DFT results

An ordered monolayer of the phosphonic acid C18H39O3P (R-PO(OH)2 → RPO3H* + ½ H2, R = octadecyl) on bare RuAl(110) (3.99 molecules per nm², 1 per cell) was studied in BEEF-vdW on rev-vdW-DF2 geometries (remark: not checked against measurements; r2SCAN+rVV10's magnetism here may be an artefact), where its ΔE_rxn per molecule (vs uncoated surface + gas, negative if favourable) equals -2.61 eV and its WF of the uncoated surface equals 4.90 eV. Within PBEsol on HSE06 geometries, a Na_{Sr}-Sc_{Ti} pair in tetragonal TiSrO3 (charge -1, spin 1/2, about C1 symmetry, nucleus: O with 1 Ti at 1.88 Å, 1 Sc at 2.06 Å, 1 Na at 2.70 Å and 2 Sr at 2.70 to 2.87 Å, 2.53 Å from the atom with the most spin) (remark: this charge is never the stable one; some of the distortion may be the host's own) is found to have a ¹⁷O Fermi contact term of -12.3 MHz, an anisotropic ¹⁷O hyperfine coupling constant b (A∥ = a + 2b) of -22.2 MHz, a nuclear quadrupole coupling constant of ¹⁷O of -2.62 MHz and a N↑ − N↓ in the atom's Voronoi cell of 0.147 electrons. Within rev-vdW-DF2, the band of the antisymmetric Zr-O stretch of O bonded to Hf and three Zr (mixed with the Zr-O stretch of O bonded to Hf and two Zr; one mode per cell) at the reacting site after the step HfCl3* → HfCl2* + Cl* (earlier: HfCl4 dissociates at its bond to Cl) on bare monoclinic ZrO2(-111) (1.3 nm² cell) (remark: the product may have lower forms) is found to have an avg. bond length (stretching bonds) of 2.348 Å. Within RPBE at r2SCAN's lattice, B on Al's site next to Si on Al's site in wurtzite AlN [P63mc] (charge -1, C1 symmetry, local vibrational mode: the highest of 4, mainly a stretch of N-Si) is found to have a harmonic vibrational frequency of 958 cm-1. Within RPBE//rev-vdW-DF2, CH3OH* → CH2OH* + H* on Si-terminated HfSi(210) (b < c < a) is found to have an E_TS − E_IS, with the adsorbed reactant as initial state of 1.53 eV and a transition-state energy referenced to the vapor-phase reactant of 0.92 eV. Within DD-RSH-CAM, interstitial W in B-Nb2O5 [C2/c] (remark: the guest may have taken a host atom's site) is found to have a W–O nearest-neighbour bond length for charge +6 of 1.81 Å, a W–O nearest-neighbour bond length for charge +5 of 1.80 Å and a W–O nearest-neighbour bond length for charge +4 of 1.81 Å. An O atom (bonded to 1 Ga and 2 Zn; 3.37 Å from the defect) at interstitial H (charge -1; as a hydroxyl; nearest metals Ga at 2.5 Å, Zn at 2.5 Å, In at 3.0 Å, In at 3.0 Å and Ga at 3.0 Å) in a-In–Ga–Zn–O with cation ratio In:Ga:Zn = 1:3:6 was studied in LAK on r2SCAN geometries (remark: such values missed their lab check; a learned potential made the glass; it may ionize in a larger cell; metals trap two of the electrons, and in HSE06 such forms are almost never as stable as charge +1), where its ¹⁷O quadrupolar coupling constant C_Q equals 4.07 MHz. Within optB86b-vdW on r2SCAN geometries, Sb migration by the vacancy mechanism in NbAl3 [I4/mmm] (on Al's site, paired with a vacancy of Al, rich limits set by the pure elements or spontaneous vacancies, ignoring other compounds) (remark: the same calculation in r2SCAN missed its lab check; diffusion in real samples may be far faster) is found to have an activation energy of diffusion with equilibrium vacancies, Nb-rich of 1.89 eV and an activation energy of diffusion with equilibrium vacancies, Al-rich of 2.45 eV. a bilayer of PtSSe (Se-Pt-S from the bottom) on HfS2 in AbC BaC stacking (atomic planes listed from the bottom, A/B/C for anions, layers strained to share one in-plane unit cell) was studied in rev-vdW-DF2 (remark: not checked against measurements), where its electrostatic potential of the top vacuum region relative to the bottom one equals -823.0 mV, its interlayer shear mode (SM) frequency for rigid layers equals 11.2 cm-1 and its rigid-layer breathing mode frequency equals 27.1 cm-1. the aqueous cleavage of the Si-N bond of Si(OH)3-NHSiH3 (a cluster model of silicon nitride) by OH⁻ (1 further explicit water, etchant at 1 mol/L, associative path) was studied in ωB97M-V/SMD//B3LYP-D4 (remark: this method missed its lab check; with so few waters the barrier may be far off; ωB97M-V's Si-N barriers are far below those from measured etch rates), where its gas-phase ΔE_el part of the activation Gibbs energy at 25 °C equals 34.7 kJ mol⁻¹, its contribution of implicit solvation to the free energy of activation at 25 °C equals 12.9 kJ mol⁻¹, its zero-point component ΔE_ZPE of the Gibbs activation energy at 25 °C equals -4.1 kJ mol⁻¹, its finite-temperature enthalpy correction to the Gibbs free energy barrier (without ZPVE) at 25 °C equals -5.5 kJ mol⁻¹ and its -TΔS term in the Gibbs free energy barrier at 25 °C equals 13.4 kJ mol⁻¹. WS2 [P63/mmc] (2H polytype, in shear on (10-10) along [-12-10], other stresses relaxed) was studied in r2SCAN+rVV10 (remark: past the first instability in r2SCAN+rVV10), where its volumetric strain at a shear strain of 14% equals 0.8 %, its volumetric strain at a shear strain of 17.5% equals 1.1 %, its volumetric strain at a shear strain of 21% equals 1.3 %, its volumetric strain at a shear strain of 24.5% equals 1.2 % and its volumetric strain at a shear strain of 28% equals 0.6 %. the GeF3-SnH3 + HO2⁻ reaction in aqueous solution (Ge–Sn bond oxidation, GeSn cluster model) (reactants plus 3 explicit H2O, etchant conc. 1 M, multistep oxidative route) was studied in PBE0-D3(BJ)/SMD//B3LYP-D4 (remark: this method missed its lab check; no saddle was found, so a constrained structure stands in for it), where its G_rel(TS2) at 25 °C (Ge–O bond making, isolated reactants = 0) equals 33.1 kJ mol⁻¹. the reaction Rh(acac)(cod)* → Rh(cod)* + acac* on Rh(211) precovered with 4.5 Si per nm² (1.78 nm² cell, acac: acetylacetonate, cod: 1,5-cyclooctadiene) was studied in r2SCAN+rVV10//rev-vdW-DF2 (remark: the same calculation in rev-vdW-DF2 missed its lab check on clean surfaces' barriers; the clean surface was searched harder than the layer; only an estimate, as no saddle converged; the slab's lower magnetic state isn't used; it binds differently on the clean surface), where its transition-state energy relative to that on the clean surface, both referenced to the gas phase equals 0.28 eV. Within DFT (r2SCAN), an O atom (bonded to 2 Hf at 2.13 to 2.22 Å and 2 Zr at 2.15 to 2.24 Å; 2.2 Å from the defect's centre; 3.9 Å into the orthorhombic Hf0.5Zr0.5O2 from the electrode's outer plane that the polarization points towards) at an O vacancy (4.4 Å into the orthorhombic Hf0.5Zr0.5O2 from the electrode's outer plane that the polarization points towards) in a stack of TiN(111)/o-Hf0.5Zr0.5O2/TiN(111) capacitor (remark: one small model of the interface; the stack's own moments are left out) is found to have a ground-state Bader charge of O of -1.42 e. Al(CH3)3 adsorbed on the Cl-precovered (6.6 nm⁻²), Al/Co-terminated CoAl(110) surface (A = 0.91 nm²) was studied in rev-vdW-DF2, where its largest Al-C bond length inside the adsorbate equals 1.98 Å. Ti-doped Σ5 (210)[001] symmetric tilt grain boundary of bcc W (solute coverage of one atom per 0.90 nm²) was studied in RPBE (remark: only its sign in r2SCAN was checked against measurements), where its free-surface minus interface segregation energy per solute atom (Rice-Wang, negative = embrittling), with the solute at its as-cleaved surface site equals -0.14 eV.